Q: What does N12 give for a (100) film of LaPtRhGe2 (about 8 Å thick (on the ordered crystal's own axes))?
A: The electronic DOS in a window of about ±0.2 eV centered on the Fermi energy is 0.669 states/eV per atom.

Q: What does r²SCAN give for HfNb₂C₃ in P3̄m1?
A: The electronic DOS in a window of about ±0.2 eV centered on the Fermi energy is 0.260 states/eV per atom.

Q: What does HISS give for the (100) surface of Au3SnSb2 in I4/mmm (4.0 Å film)?
A: The electronic DOS in a window of about ±0.2 eV centered on the Fermi energy is 0.348 states/eV per atom.

Task: estimate the rMS-RPBEl result for the (110) facet of Li₂MgIn in Fm3̄m (7.0 Å thick film).
Answer: electronic DOS in a window of about ±0.2 eV centered on the Fermi energy 0.444 states/eV per atom

Q: What does r2SCAN+D3(BJ)+SOC give for the (001) surface of MgLa3Al in Cmcm (8.2 Å film)?
A: The electronic DOS in a window of about ±0.2 eV centered on the Fermi energy is 0.997 states/eV per atom.

Q: What does HSE06 give for the (100) surface of Pd5Au2Sb in I4/mmm (8.2 Å film) (remark: doubtful)?
A: The electronic DOS in a window of about ±0.2 eV centered on the Fermi energy is 0.344 states/eV per atom.

Q: What does AM05 give for the (110) facet of CuPtSb in F4̄3m (12.9 Å thick film)?
A: The electronic DOS in a window of about ±0.2 eV centered on the Fermi energy is 0.472 states/eV per atom.

Q: What does SOGGA give for a (001) slab of MgYPd (~13 Å thick, indexed on the ordered crystal's axes, outermost Y replaced by Lu)?
A: The electronic DOS in a window of about ±0.2 eV centered on the Fermi energy is 0.732 states/eV per atom.

Task: estimate the GGA-PBEsol result for the (11-20) surface of Mg2B in P-3m1 (7.8 Å film) (remark: doubtful).
Answer: electronic DOS in a window of about ±0.2 eV centered on the Fermi energy 0.361 states/eV per atom

Q: What does r2SCAN+rVV10 give for the (001) surface of VP4 in C2/m (19.5 Å film)?
A: The electronic DOS in a window of about ±0.2 eV centered on the Fermi energy is 0.343 states/eV per atom.

Q: What does r²SCAN give for the (101̄0) facet of LuAuIn in P6̄2m (6.7 Å thick film) (remark: doubtful)?
A: The electronic DOS in a window of about ±0.2 eV centered on the Fermi energy is 0.628 states/eV per atom.

Task: estimate the GGA-PBEsol result for lanthanum platinum bismuthide (LaPtBi) in P6₃mc.
Answer: electronic DOS in a window of about ±0.2 eV centered on the Fermi energy 0.178 states/eV per atom, Hill-averaged shear modulus GH 32.23 GPa, Hill-averaged Young's modulus 85.68 GPa, C11 143.4 GPa, C12 89.05 GPa and C13 65.74 GPa

Task: estimate the GGA-PBEsol result for the (10-10) surface of Y2RhGa3 in P63/mmc (4.7 Å film).
Answer: electronic DOS in a window of about ±0.2 eV centered on the Fermi energy 0.975 states/eV per atom

Q: What does LDA (VWN) give for LuPb₂ in I4/mmm?
A: The electronic DOS in a window of about ±0.2 eV centered on the Fermi energy is 0.934 states/eV per atom and the average Fermi velocity is 5.930 10⁵ m/s.

Q: What does r²SCAN give for the (110) facet of Hf₄FeGa in P4/mcc (9.0 Å thick film)?
A: The electronic DOS in a window of about ±0.2 eV centered on the Fermi energy is 0.782 states/eV per atom.

Q: What does r²SCAN give for a (110) slab of MgNbCo₂ (thickness t ≈ 11 Å)?
A: The electronic DOS in a window of about ±0.2 eV centered on the Fermi energy is 0.622 states/eV per atom, the DOS spin polarization near EF is 25.38 % and the largest single-site spin moment (m_max) is 1.313 μB.

Task: estimate the rMS-RPBEl result for the (010) facet of MnP-type tungsten monophosphide (6.5 Å thick film).
Answer: electronic DOS in a window of about ±0.2 eV centered on the Fermi energy 0.576 states/eV per atom

Q: What does GGA-PBEsol give for the (11-20) surface of PtNi3 in R-3m (7.8 Å film)?
A: The electronic DOS in a window of about ±0.2 eV centered on the Fermi energy is 1.718 states/eV per atom, the DOS spin polarization near EF is -74.26 % and the largest single-site spin moment (m_max) is 0.850 μB.

Q: What does GGA-PBEsol give for the (001) facet of HfNi₂Te₃ in C2/m (14.2 Å thick film)?
A: The electronic DOS in a window of about ±0.2 eV centered on the Fermi energy is 0.860 states/eV per atom.

Q: What does LDA give for the (0001) facet of Mg₈Ag₆Sn in R3̄ (11.2 Å thick film) (remark: doubtful)?
A: The electronic DOS in a window of about ±0.2 eV centered on the Fermi energy is 0.337 states/eV per atom.

Q: What does r²SCAN give for the (110) surface of LaCoPdSb2 in P4/nmm (4.5 Å film)?
A: The electronic DOS in a window of about ±0.2 eV centered on the Fermi energy is 0.695 states/eV per atom.

Q: What does GGA-PBEsol give for the (101) surface of Hf5MoRu4 in P4/mmm (12.6 Å film)?
A: The electronic DOS in a window of about ±0.2 eV centered on the Fermi energy is 0.599 states/eV per atom.

Task: estimate the GGA-PBEsol result for the (101) facet of LaRhAsF in P4/nmm (7.3 Å thick film).
Answer: electronic DOS in a window of about ±0.2 eV centered on the Fermi energy 0.353 states/eV per atom

Task: estimate the LDA result for the (11-20) surface of LaAu2ZnAl2 in P-3m1 (8.8 Å film) (remark: doubtful).
Answer: electronic DOS in a window of about ±0.2 eV centered on the Fermi energy 0.607 states/eV per atom